First-principles data

formula  space group  system  method  remark  result
CrPt$_6$Sn  P4/mmm  -  DFT-PBEsol  -  ρ$_{calc}$ 18.29 g/cm³; mean NN distance 2.736 Å; lattice constant a 3.928 Å; c-axis lattice parameter 7.890 Å; average distance from the Pt site to its 12 nearest neighbors 2.782 Å
K$_2$PbMnV$_2$O$_8$  P-3m1  -  DFT-HSE06  -  ρ$_{calc}$ 4.654 g/cm³; mean NN distance 1.918 Å; lattice constant a 5.700 Å; c-axis lattice parameter 7.231 Å; average distance from the Pb site to its 6 nearest neighbors 2.761 Å
ordered Fe$_2$Ga$_{0.5}$Al$_{2.5}$  P4/mmm  ↑↓↑↓ spin stacking of (110) planes  DFT-PBEsol  -  ρ$_{calc}$ 5.806 g/cm³; mean NN distance 2.470 Å
Au$_5$In  P2/m  -  DFT-r2SCAN  -  ρ$_{calc}$ 16.82 g/cm³; mean NN distance 2.893 Å; lattice constant a 4.166 Å; b-axis length 4.204 Å; c-axis lattice parameter 6.507 Å; β angle of the conventional unit cell 107.7 deg
MgScPd2  Cmmm  -  DFT-r2SCAN  -  ρ$_{calc}$ 6.923 g/cm³; mean NN distance 2.796 Å; lattice constant a 6.467 Å; b-axis length 12.98 Å; c-axis lattice parameter 3.225 Å; average distance from the Sc site to its 14 nearest neighbors 2.986 Å
FeHf$_2$Si$_2$  P4/mbm  -  DFT-PBEsol  -  ρ$_{calc}$ 10.25 g/cm³; mean NN distance 2.454 Å; lattice constant a 6.086 Å; c-axis lattice parameter 4.101 Å; average distance from the Hf site to its 15 nearest neighbors 2.956 Å
CoGeO$_2$  Cm  -  r2SCAN+rVV10  not the ground state  ρ$_{calc}$ 6.275 g/cm³; mean NN distance 1.892 Å; lattice constant a 14.48 Å; b-axis length 2.816 Å; c-axis lattice parameter 4.247 Å; β angle of the conventional unit cell 90.02 deg
GaAl6BN8  P3m1  -  DFT-HSE06  -  ρ$_{calc}$ 3.690 g/cm³; mean NN distance 1.826 Å; lattice constant a 3.060 Å; c-axis lattice parameter 19.68 Å; average distance from the Ga site to its 4 nearest neighbors 1.914 Å
Sr$_2$PtO$_2$F$_2$  I4/mmm  -  DFT-r2SCAN  -  ρ$_{calc}$ 6.894 g/cm³; mean NN distance 2.293 Å; lattice constant a 4.068 Å; c-axis lattice parameter 12.82 Å; average distance from the Sr site to its 8 nearest neighbors 2.593 Å
Mg$_2$HfAu$_2$Ga$_2$  R-3m  -  DFT-r2SCAN  -  ρ$_{calc}$ 9.749 g/cm³; mean NN distance 2.681 Å; lattice constant a 4.365 Å; c-axis lattice parameter 23.55 Å; average distance from the Hf site to its 14 nearest neighbors 3.026 Å
VSn$_3$S$_2$Se$_6$  P2/m  -  rev-vdW-DF2  -  ρ$_{calc}$ 5.464 g/cm³; mean NN distance 2.584 Å; lattice constant a 5.859 Å; b-axis length 3.701 Å; c-axis lattice parameter 13.24 Å; β angle of the conventional unit cell 90.17 deg
LiOsP$_2$O$_6$  R3m  -  DFT-PBEsol  -  ρ$_{calc}$ 4.426 g/cm³; mean NN distance 1.719 Å; lattice constant a 5.442 Å; c-axis lattice parameter 15.58 Å; average distance from the P site to its 6 nearest neighbors 2.333 Å
CdZnAsH  R-3m  -  DFT-r2SCAN  -  ρ$_{calc}$ 6.338 g/cm³; mean NN distance 2.123 Å; lattice constant a 4.150 Å; c-axis lattice parameter 26.73 Å; average distance from the Cd site to its 6 nearest neighbors 2.672 Å
Sc$_4$AgGa$_2$In  R-3m  -  DFT-r2SCAN  -  ρ$_{calc}$ 5.607 g/cm³; mean NN distance 2.902 Å; lattice constant a 4.832 Å; c-axis lattice parameter 23.81 Å; average distance from the Ga site to its 14 nearest neighbors 3.162 Å
CaSbNO$_2$  I4/mcm  -  DFT-r2SCAN  -  ρ$_{calc}$ 5.683 g/cm³; mean NN distance 2.096 Å; lattice constant a 5.519 Å; c-axis lattice parameter 7.975 Å; average distance from the Sb site to its 6 nearest neighbors 2.016 Å
SrAuBi  P-6m2  -  DFT-r2SCAN  -  ρ$_{calc}$ 8.909 g/cm³; mean NN distance 3.052 Å; lattice constant a 4.810 Å; c-axis lattice parameter 4.592 Å; average distance from the Au site to its 3 nearest neighbors 2.777 Å